Simulation summary

[HSE06 hybrid DFT] ordered PbSe0.75Te0.25(110) surface in P4/mmm, No. 123, 9.3 Å thick: mean distance to the nearest neighbour = 3.006 Å, distance between the film's outermost nuclei = 6.425 Å, shortest distance between two atoms = 2.932 Å
[rev-vdW-DF2] ScRhAu2 in I-4m2, Cu substituting for Au (site 2 of 2), 1 in 16: density of states within about 0.4 eV of the Fermi level = 0.502 states/eV per atom
[DFT-LDA] 1T-titanium disulfide, substitutional Si impurity at the S site (SiS), 1-in-18 replacement: substitution energy = 3.02 eV
[r2SCAN meta-GGA] Sc4BiS3 in Pmmm: volume = 20.2 Å³ per atom